Calculated properties

| Compound | System | Method | Remark | log10 of the site-normalized net reaction rate in s⁻¹ at 150 °C, with competing channels neglected | log10 of the site-normalized net reaction rate in s⁻¹ at 250 °C, with competing channels neglected | log10 of the site-normalized net reaction rate in s⁻¹ at 350 °C, with competing channels neglected |
|---|---|---|---|---|---|---|
| bare Cu(111) | reaction [C5H7O2]* + Ru(chd)(CO)3 → [C5H7O2]Ru(chd)(CO)2* + CO (Ru(chd)(CO)3 = tricarbonyl(1,3-cyclohexadiene)ruthenium) at a full inhibitor layer of acetylacetone (enol) (bound by Hacac → C5H7O2* + ½ H2; 2.7 per nm²), 1.48 nm² cell, gas at 10 Pa | transition-state theory on rev-vdW-DF2//r2SCAN+rVV10 | not checked against measurements; a structure isn't fully relaxed; from a constrained structure, not a true saddle; the final products' energy is unknown; with estimated vibrations | -22.4 | -18.2 | -15.3 |